First-principles data

At the GGA-PBE level, tetragonal Sr3Ti2ZrO9 (P4/mmm) (at a pressure of 8 GPa) shows a lattice constant a of 3.975 Å, a lattice constant c of 11.83 Å, a density of 5.273 g/cm³, a mean distance to the nearest neighbour of 2.113 Å, a shortest distance from Ti to its first shell of neighbours of 1.904 Å and a longest distance from Ti to its first shell of neighbours of 1.988 Å.
According to GGA-PBE, orthorhombic YCrB4 (Pbam) has a largest spin moment on one atom of 1.030 μB.
At the r²SCAN level, orthorhombic Na2S3 (sodium trisulfide) (Cmc2_1) shows a density of 2.228 g/cm³, a mean distance to the nearest neighbour of 2.409 Å, a lattice constant a of 6.907 Å, a lattice constant b of 9.030 Å, a lattice constant c of 6.794 Å and a mean distance from the Na site to its first shell of neighbours of 3.012 Å.
At the DFT-LDA level, monoclinic PdPtBr4 (Pc) (remark: doubtful) shows a mean electron effective mass of 0.32 m_e.
At the GGA-PBE level, Ca3Cd (Fm-3m) shows a density of states within about 0.2 eV of the Fermi level of 0.976 states/eV per atom and a mean Fermi velocity of 2.888 10⁵ m/s.
According to vdW-DF2, SiGe5N8 (Pm) (+1% biaxial strain in the (001) plane) (remark: doubtful) has a hole mass (harmonic mean over directions) of 1.895 m_e.
At the EAM (force field) level, tetragonal Fe6PtNi (P4/mmm) (ε_biax = -2.25% in the (110) plane) (remark: doubtful: it relaxed to a cell whose proportions differ from the given one's by over 8%) shows a volume of 11.4 Å³/atom.
At the MACE-MPA-0 (machine-learned potential) level, rhombohedral Fe5Co4Ni (R-3m) (ε_biax = +1.5% in the (0001) plane) shows an energy relative to the unstrained cell of 6.899 meV/atom and a mean in-plane stress, positive in tension of 6.168 GPa.